formula & space group & functional & remark & result & measured \\
\hline
Ba$_{3}$Ho$_{2}$O$_{6}$ & R$\bar{3}$c & HSE06 hybrid DFT & 4f levels left out & calculated smallest direct gap 4.98 eV & - \\
Ba$_{2}$HfOF$_{6}$ & Cmcm & r2SCAN meta-GGA & - & average volume per atom 15.2 Å³ per atom & - \\
Mg2TaN3 & C2/m & HSE06 hybrid DFT & - & E$_{form}$ -1.18 eV atom⁻¹ & - \\
LaAcF6 & Pmma & r2SCAN+rVV10 & - & E$_{form}$ -4.57 eV atom⁻¹ & - \\
Rb$_{2}$NaPbAs$_{2}$ & Ibam & r2SCAN meta-GGA & - & E$_{form}$ -0.49 eV atom⁻¹ & - \\
Mg$_{3}$VO$_{4}$ & Cmmm & r2SCAN meta-GGA & - & total magnetic moment per atom 0.00 Bohr magnetons per atom & - \\
YPdGe$_{2}$ & Cmcm & r2SCAN meta-GGA & - & bulk elastic modulus 105 GPa & - \\
KSnAs & P6$_{3}$mc & r2SCAN with spin-orbit coupling & - & α$_{R}$ (CBM, r2SCAN) 0.56 eV Å; uniaxial spin fraction at the CB edge (r2SCAN) 50 %; r2SCAN overall share of conduction-band-edge spins along a single axis 50 %; valley splitting at the valence band maximum (r2SCAN) 0.000 meV & - \\
ZrAl & R$\bar{3}$m & r2SCAN meta-GGA & - & total magnetic moment per atom 0.00 Bohr magnetons per atom & - \\
Pt$_{2}$SiS$_{4}$ & P4/nmm & r2SCAN+rVV10 & - & calculated VBM–CBM gap 1.52 eV & - \\
Rb$_{2}$AgAuBr$_{6}$ & C2/m & HSEsol & - & calculated smallest direct gap 1.59 eV; calculated band gap with SOC 1.54 eV; density 4.80 g/cm³; energy above the lowest-energy combination of other phases 1 meV per atom & - \\
CdSi4P4Cl2 & P63mc & r2SCAN+rVV10 & - & density 2.95 g/cm³; energy above the lowest-energy combination of other phases 25 meV per atom; cohesive energy (E$_{coh}$) 3.89 eV atom⁻¹ & - \\
CaCoAs & Pnma & r2SCAN meta-GGA & - & average volume per atom 19.3 Å³ per atom & - \\
BaZnS$_{2}$ & Cmc2$_{1}$ & HSEsol & - & E$_{form}$ -1.64 eV atom⁻¹ & - \\
KSi2BS6 & C2 & r2SCAN meta-GGA & - & total magnetic moment per atom 0.00 Bohr magnetons per atom & - \\
CoGe$_{2}$ & Cmce & r2SCAN meta-GGA & - & density 8.00 g/cm³; energy above the lowest-energy combination of other phases 60 meV per atom; cohesive energy (E$_{coh}$) 4.17 eV atom⁻¹; density of states at the Fermi energy 0.33 per eV per atom & CoGe2 (face-centered orthorhombic): density = 7.5 g/cm³ \\